1. Mo5NiP2 (C2): r2SCAN+rVV10 volume 13.6 Å³/atom
2. W3N5 (Cmcm): r2SCAN meta-GGA volume 11.5 Å³/atom
3. InC (P-3m1): r2SCAN+rVV10 volume 23.3 Å³/atom
4. YSc2Ge (Cmcm): r2SCAN meta-GGA volume 23.7 Å³/atom
5. ZrZn2S4 (Pnnm): r2SCAN+rVV10 volume 20.6 Å³/atom
6. Li5AsO (Pnma): r2SCAN+rVV10 volume 12.1 Å³/atom
7. Hg3B2H8Te2 (I2_12_12_1), no spin: r2SCAN+rVV10 volume 15.6 Å³/atom
8. LiSi2N3 (Cc): r2SCAN meta-GGA volume 9.5 Å³/atom
9. Cu3H2Si4CO14 (P-1): r2SCAN+U+rVV10 volume 11.1 Å³/atom
10. TaAs (P-6m2): r2SCAN meta-GGA volume 17.4 Å³/atom
11. YBa3N3 (C2/m): r2SCAN meta-GGA volume 27.4 Å³/atom
12. ZnGa2SiS6 (Cc): r2SCAN+rVV10 volume 20.7 Å³/atom
13. Bi4Zn3NiSc (Pm): r2SCAN+rVV10 volume 23.3 Å³/atom
14. Y2Si5 (Pmmn): r2SCAN meta-GGA volume 19.6 Å³/atom
15. MnMgO3 (R-3): r2SCAN+U volume 9.7 Å³/atom
16. MoNaSi2O6 (P-1): r2SCAN meta-GGA volume 11.0 Å³/atom
17. Sc7N (P6_3/mmc): r2SCAN meta-GGA volume 21.4 Å³/atom
18. zinc-blende SnGe: r2SCAN meta-GGA volume 28.8 Å³/atom
19. Mn4Ti5 (I4/mmm): r2SCAN meta-GGA volume 14.7 Å³/atom
20. Nb12Sb4H (P-4m2): r2SCAN meta-GGA volume 17.5 Å³/atom
21. TiY2N2 (P2_1/m): r2SCAN meta-GGA volume 15.8 Å³/atom
22. Rb5CsTe3 (P3m1): HSEsol volume 51.3 Å³/atom
23. IrGa2O6 (C2): r2SCAN meta-GGA volume 10.2 Å³/atom
24. NbTi3P5 (R3m): r2SCAN+rVV10 volume 16.3 Å³/atom